Simulation summary

the study of doping limits (r²SCAN+rVV10, against HSE06's band edges) run on Ba4TiAs4 [P-43n] finished: n-type doping limit below the conduction band minimum = -0.04 eV, p-type doping limit relative to the valence band maximum = -0.02 eV
the study of doping limits (r²SCAN, against HSE06's band edges) run on α-LiFeO2-type lithium indium oxide finished: n-type doping limit below the conduction band minimum = -0.03 eV, p-type doping limit relative to the valence band maximum = 1.29 eV
the study of doping limits (r²SCAN+rVV10, against HSE06's band edges) run on sphalerite-type cadmium selenide finished: n-type doping limit below the conduction band minimum = -0.89 eV, p-type doping limit relative to the valence band maximum = -0.18 eV, minimum of the electron and hole doping limits = -0.89 eV
the study of doping limits (r²SCAN, against HSE06's band edges) run on BaB4S7 [Pmn21] finished: n-type doping limit below the conduction band minimum = 1.45 eV, p-type doping limit relative to the valence band maximum = 0.32 eV, higher of the two doping limits, each measured into the gap from its band edge = 1.45 eV
the study of doping limits (r²SCAN+rVV10, against HSE06's band edges) run on ZnGaAsS [R3m] finished: n-type doping limit below the conduction band minimum = 0.51 eV, p-type doping limit relative to the valence band maximum = -0.40 eV
the study of doping limits (r²SCAN+rVV10, against HSE06's band edges) run on K2Th2Se5 [Cmcm] finished: n-type doping limit below the conduction band minimum = 0.01 eV
the study of doping limits (r²SCAN, against HSE06's band edges) run on forsterite (Mg2SiO4) [Pnma] finished: n-type doping limit below the conduction band minimum = 0.65 eV, p-type doping limit relative to the valence band maximum = 0.78 eV
the study of doping limits (r²SCAN, against HSE06's band edges) run on Cu2ZnGeTe2S2 [C2] finished: n-type doping limit below the conduction band minimum = 0.63 eV, p-type doping limit relative to the valence band maximum = -0.07 eV
the study of doping limits (r²SCAN, against HSE06's band edges) run on Ba2InGaO5 [Imma] finished: n-type doping limit below the conduction band minimum = 0.04 eV, p-type doping limit relative to the valence band maximum = 0.27 eV
the study of doping limits (r²SCAN+rVV10, against HSE06's band edges) run on MgB2C2 [Pnnm] finished: n-type doping limit below the conduction band minimum = 0.04 eV, p-type doping limit relative to the valence band maximum = 0.10 eV, higher of the two doping limits, each measured into the gap from its band edge = 0.10 eV
the study of doping limits (r²SCAN, against HSE06's band edges) run on alpha-boron suboxide finished: n-type doping limit below the conduction band minimum = -1.13 eV, p-type doping limit relative to the valence band maximum = -1.18 eV
the study of doping limits (r²SCAN, against HSE06's band edges) run on Sr2ZnN2 [I4/mmm] finished: n-type doping limit below the conduction band minimum = -0.96 eV, p-type doping limit relative to the valence band maximum = 0.69 eV, higher of the two doping limits, each measured into the gap from its band edge = 0.69 eV
the study of doping limits (r²SCAN+rVV10, against HSE06's band edges) run on rocksalt barium polonide finished: n-type doping limit below the conduction band minimum = -1.34 eV, p-type doping limit relative to the valence band maximum = -0.43 eV
the study of doping limits (r²SCAN+rVV10, against HSE06's band edges) run on InAsTe3 [R3m] finished: n-type doping limit below the conduction band minimum = 0.33 eV
the study of doping limits (r²SCAN, against HSE06's band edges) run on CsCl-type CsAu [Pm-3m] finished: n-type doping limit below the conduction band minimum = -1.56 eV, p-type doping limit relative to the valence band maximum = 1.05 eV
the study of doping limits (r²SCAN, against HSE06's band edges) run on SrLu2S4 [Pnma] finished: n-type doping limit below the conduction band minimum = -0.83 eV, p-type doping limit relative to the valence band maximum = 0.43 eV, minimum of the electron and hole doping limits = -0.83 eV
the study of doping limits (r²SCAN, against HSE06's band edges) run on BaDy2O4 [Pnma] finished: n-type doping limit below the conduction band minimum = 0.09 eV, p-type doping limit relative to the valence band maximum = 0.66 eV
the study of doping limits (r²SCAN, against HSE06's band edges) run on Sc2(CN2)3 [R-3c] finished: n-type doping limit below the conduction band minimum = 0.68 eV, p-type doping limit relative to the valence band maximum = 1.83 eV, higher of the two doping limits, each measured into the gap from its band edge = 1.83 eV
the study of doping limits (r²SCAN, against HSE06's band edges) run on Y3GaS6 [Cmc21] finished: n-type doping limit below the conduction band minimum = 0.36 eV, p-type doping limit relative to the valence band maximum = 0.42 eV
the study of doping limits (r²SCAN+rVV10, against HSE06's band edges) run on orpiment (arsenic trisulfide) finished: n-type doping limit below the conduction band minimum = 0.375 eV, p-type doping limit relative to the valence band maximum = 0.07 eV
the study of doping limits (r²SCAN+rVV10, against HSE06's band edges) run on Cd3Se2S [Cmc21] finished: n-type doping limit below the conduction band minimum = -0.82 eV, p-type doping limit relative to the valence band maximum = -0.17 eV
the study of doping limits (r²SCAN, against HSE06's band edges) run on Nd3NS3 [Pnma] finished: n-type doping limit below the conduction band minimum = -0.973 eV, p-type doping limit relative to the valence band maximum = 1.27 eV
the study of doping limits (r²SCAN, against HSE06's band edges) run on La2Ti3O9 [C2/m] finished: n-type doping limit below the conduction band minimum = -0.03 eV
the study of doping limits (r²SCAN+rVV10, against HSE06's band edges) run on CsPrZnTe3 [Cmcm] finished: n-type doping limit below the conduction band minimum = 0.24 eV, p-type doping limit relative to the valence band maximum = -0.04 eV, higher of the two doping limits, each measured into the gap from its band edge = 0.24 eV